First-principles data

compound & space group & theory & remark & mixing energy relative to YVSe$_4$ and YNbSe$_4$ in the I41/a structure [meV/atom] \\
\hline
Y2NbVSe8 & I-4 & r²SCAN & doubtful: the cell and its end members may not have kept one structure & 2.704 \\